Calculated properties

tungsten semicarbide (W2C) [P-31m], Ca_{W} / optB86b-vdW on r2SCAN geometries (remark: not checked against measurements) / solution energy of Ca relative to bulk Ca and bulk W: 0.97 eV
interstitial Pb atom in amorphous hydrogenated silicon nitride, a-SiN:H, containing 20 at.% H, charge +3, Fermi level at mid-gap, mean over cells' lowest sites / PBEsol on r2SCAN geometries (remark: not checked against measurements; the glass is a bond-switching model; charge or spin leaves the guest in some cells; the guest binds to a flaw of the glass in some cells) / insertion energy relative to bulk Pb: 4.52 eV / dissolution energy with respect to a free Pb atom: 1.18 eV
an extra Mo atom in amorphous ZrO2, charge +2, Fermi level at mid-gap, mean over cells' lowest sites / r²SCAN (remark: not checked against measurements; a learned potential made the glass; charge or spin leaves the guest in some cells) / insertion energy relative to bulk Mo: 0.61 eV / dissolution energy with respect to a free Mo atom: -5.00 eV
Mo [Im-3m], Sc on Mo's site / RPBE on r2SCAN geometries (remark: not checked against measurements) / heat of solution of Sc from bulk scandium: -0.04 eV